Calculated properties

Task: estimate the PBE result for Mn2PBr [Cm].
Answer: mean distance from the Br site to its 3 nearest neighbours 2.645 Å

Q: What does PBE+D3(BJ) give for ordered Mg0.5Zn0.5Br2 [P2/m, #10]?
A: The mean distance from the Br site to its 3 nearest neighbours is 2.648 Å.